Calculated properties

Formula	Space group	System	Functional	Remark	Unstable stacking fault energy γ_usf with relaxation only normal to the slip plane [mJ/m²]
orthorhombic titanium germanide TiGe2	Fddd, No. 70	slip by 1/2[01-1] on (011), between atomic planes 2.18 Å apart, axes b < a < c	PBEsol on r2SCAN geometries	not checked against measurements	1430